Simulation summary

Crystal & System & Theory & Remark & Reaction energy per molecule (from the uncoated surface and the gas, negative if favourable) [eV] & Work function of the uncoated surface [eV] \\
\hline
unmodified TiN (100) surface & ordered monolayer of the thiol C8H18S (R-SH → RS* + ½ H2, R = octyl), coverage 3.74 molecules nm⁻², 1 per surface cell & BEEF-vdW on rev-vdW-DF2 geometries & not checked against measurements & -1.41 & 3.15 \\